compound, symmetry, case, method, remark, result
CoSi2, Fm-3m, "free-standing 0.61 nm thick (111) film, 6 atomic layers, both faces Si-terminated and cut 0.77 Å above the next Co layer, with 8.2 Cl atoms/nm² adsorbed in an ordered layer on the top face, 300 K, current along [10-1], by projection on atomic spheres", r2SCAN meta-GGA, -, "ballistic conductance projected onto the Cl adsorbate, normalized to the total 1.5 %; G_layer/G_total (ballistic, layer 1 from the top, Si) 4.9 %; G_layer/G_total (ballistic, layer 2 from the top, Co) 25.3 %; G_layer/G_total (ballistic, layer 3 from the top, Si) 3.8 %; G_layer/G_total (ballistic, layer 4 from the top, Si) 6.2 %; G_layer/G_total (ballistic, layer 5 from the top, Co) 49.8 %"
Ir, Fm-3m, "free-standing 0.77 nm thick (100) film, 4 atomic layers, with 6.7 Cl atoms/nm² adsorbed in an ordered layer on the top face, 300 K, current along [011], by projection on atomic spheres", r2SCAN meta-GGA, -, "ballistic conductance projected onto the Cl adsorbate, normalized to the total 1.5 %; layer-resolved ballistic conductance fraction (layer 1 from the top) 26.2 %; layer-resolved ballistic conductance fraction (layer 2 from the top) 20.3 %; layer-resolved ballistic conductance fraction (layer 3 from the top) 20.5 %; layer-resolved ballistic conductance fraction (layer 4 from the top) 31.4 %"
NiAl, Pm-3m, "free-standing 1.07 nm thick (111) film, 13 atomic layers, both faces Al-terminated, with 7.1 H atoms/nm² adsorbed in an ordered layer on the top face, 300 K, current along [10-1], by projection on atomic spheres", r2SCAN meta-GGA, -, "G_layer/G_total (ballistic, layer 6 from the top, Ni) 13.3 %; G_layer/G_total (ballistic, layer 7 from the top, Al) 1.2 %; G_layer/G_total (ballistic, layer 8 from the top, Ni) 15.9 %; G_layer/G_total (ballistic, layer 9 from the top, Al) 1.3 %; G_layer/G_total (ballistic, layer 10 from the top, Ni) 16.1 %; G_layer/G_total (ballistic, layer 11 from the top, Al) 1.6 %"
cobalt monosilicide, #198, "substrate-free layer, 1.1 nm thick, parallel to the (100) plane, film of 20 atomic layers, two mixed Co/Si surfaces cut 1.32 Å above the underlying Co/Si layer, current along the more poorly conducting in-plane <100> direction at 300 K, site-projected using atomic spheres", r2SCAN meta-GGA, "magnetic here, unlike the bulk, perhaps spuriously; functionals differ widely on its moments", "G_layer/G_total (ballistic, layer 13 from the top, Si) 0.3 %; G_layer/G_total (ballistic, layer 14 from the top, Co) 3.6 %; G_layer/G_total (ballistic, layer 15 from the top, Co) 5.1 %; G_layer/G_total (ballistic, layer 16 from the top, Si) 0.5 %; G_layer/G_total (ballistic, layer 17 from the top, Si) 0.5 %; G_layer/G_total (ballistic, layer 18 from the top, Co) 7.8 %"
copper, #225, "free-standing [111] NW (diameter 0.99 nm), 42 atoms/cell, 300 K, I ∥ wire axis, site-projected within atomic spheres", r2SCAN meta-GGA, -, proportion of the total ballistic conductance G_bal on atoms with reduced coordination 71.0 %
nickel monosilicide, #62, "substrate-free layer, 1.17 nm thick, parallel to the (010) plane, 7 atomic layers thick, top surface covered by an ordered nitrogen overlayer at 3.5 atoms nm⁻², T = 300 K, current ∥ [100], from atomic-sphere projections", r2SCAN meta-GGA, -, "ballistic conductance projected onto the N adsorbate, normalized to the total 1.1 %; proportion of the total ballistic conductance G_bal on the Ni and Si atoms of plane 1 from the top 11.8 %; proportion of the total ballistic conductance G_bal on the Ni and Si atoms of plane 2 from the top 12.4 %; proportion of the total ballistic conductance G_bal on the Ni and Si atoms of plane 3 from the top 13.4 %; proportion of the total ballistic conductance G_bal on the Ni and Si atoms of plane 4 from the top 12.7 %; proportion of the total ballistic conductance G_bal on the Ni and Si atoms of plane 5 from the top 13.6 %"